Computed values

Formula & Space group & System & Method & Remark & γ$_{surf}$ [J/m2] \\
\hline
germanium oxide(001) surface & C2/m & 15.1-Å-thick slab & SOGGA & doubtful: it includes the strain energy of another functional's geometry & 0.6 \\
IrY$_{2}$Si(010) surface & Amm2 & 8.3-Å-thick slab & optB88-vdW & doubtful: it includes the strain energy of another functional's geometry & 1.6 \\
Al$_{2}$RhIr(110) surface & Fm-3m & 4.2-Å-thick slab & sX-LDA & doubtful: it includes the strain energy of another functional's geometry & 2.4 \\
MgCdZnTe3 & Cm & (010) surface, 8.9 Å film & DFT-PBEsol & - & 0.3 \\
Cu$_{2}$YbSi$_{2}$(100) surface & I4/mmm & 5.9-Å-thick slab & DFT (r2SCAN) & doubtful & 1.6 \\
V$_{3}$Ti(001) surface & Cmcm & 8.4-Å-thick slab & hybrid DFT (HSE06) & doubtful: it includes the strain energy of another functional's geometry & 2.2 \\
InSnBr3 & R-3 & (10-11) surface, 12.8 Å film & WC & doubtful: it includes the strain energy of another functional's geometry & 0.2 \\
InAlSb2 & P-4m2 & (100) surface, 20.2 Å film & DFT-PBEsol & - & 0.5 \\
HgCdBeS$_{3}$(11-20) surface & P3m1 & 7.8-Å-thick slab & revTPSS & doubtful: it includes the strain energy of another functional's geometry & 0.1 \\
Zr$_{2}$Hf$_{3}$CN$_{4}$(110) surface & I4mm & 6.8-Å-thick slab & DFT-PBEsol & - & 1.6 \\
Pt$_{2}$SrGe(11-20) surface & P6$_{3}$/mmc & 10.8-Å-thick slab & r2SCAN+D3(BJ)-ATM & - & 1.1 \\
La$_{4}$CSe$_{3}$(110) surface & P2/c & 10.7-Å-thick slab & hybrid DFT (HSE06) & doubtful: it includes the strain energy of another functional's geometry & 0.8 \\
In$_{2}$PdLa$_{2}$(110) surface & C2/m & 11.2-Å-thick slab & DFT (r2SCAN) & - & 0.9 \\
GaCu$_{2}$Ti(110) surface & Fm-3m & 6.3-Å-thick slab & DFT-PBEsol & - & 1.8 \\
Al$_{2}$Ga$_{3}$P$_{4}$Sb(010) surface & Imm2 & 5.9-Å-thick slab & DFT (r2SCAN) & - & 0.9 \\
PuK$_{2}$Cl$_{6}$(110) surface & C2/m & 11.7-Å-thick slab & MACE-MPA-0 (machine-learned potential) & - & 0.0 \\